formula	symmetry	case	functional	remark	result
Ca2MgPt4Ge3	P-4m2, no. 115	-2% biaxial strain in the (110) plane	r2SCAN meta-GGA	doubtful	energy relative to the unstrained cell -0.119 meV/atom
CsScMnI6	P312, no. 149	+3% biaxial strain in the (0001) plane	CHGNet 0.3.0 (machine-learned potential)	-	energy relative to the unstrained cell 3.313 meV/atom; mean in-plane stress, positive in tension 0.362 GPa
Mg2Pt2ZnIn	P-4m2, no. 115	-	DFT (PBEsol)	-	density of states within about 0.2 eV of the Fermi level 0.412 states/eV per atom; shear modulus (Hill average) 15.90 GPa; Young's modulus (Hill average) 45.10 GPa; elastic constant C11 116.9 GPa; elastic constant C12 81.99 GPa; elastic constant C13 77.25 GPa
LaY2Sc3O9	Cm, no. 8	-	DFT (PBEsol)	doubtful	hole mass (harmonic mean over directions) 4.965 m_e
In2Al3As3Bi2	Imm2, no. 44	-	PET-MAD-S 1.6 (machine-learned potential)	-	volume 28.5 Å³/atom
C5F2BrI2N	P21/c	-	r2SCAN+D3(BJ)	without LO-TO splitting	highest zone-center phonon frequency 1575 cm-1
NaTaI6	C2/m, no. 12	+1% biaxial strain in the (010) plane	HSE06+D3	-	calculated smallest direct gap 1.831 eV; energy relative to the unstrained cell 0.481 meV/atom; mean in-plane stress, positive in tension 0.208 GPa
Ti6NiAl	Pm-3, no. 200	+0.5% biaxial strain in the (001) plane	DFT (PBEsol)	-	volume 15.3 Å³/atom
SrCr4Se8	R-3m, no. 166	no spin	DFT (PBEsol)	-	density of states within about 0.4 eV of the Fermi level 1.242 states/eV per atom; energy relative to the ferromagnetic start 576.0 meV per Cr atom
GaSbSe2Te	P3m1, no. 156	-	rev-vdW-DF2	-	volume 26.2 Å³/atom
MnIr3O8	R-3m, no. 166	-	GAM	doubtful	net magnetic moment 0.02 μB/atom
Y6Te2S	C2/m	on the lattice of In6Te2S	MS0	-	calculated band gap 0.00 eV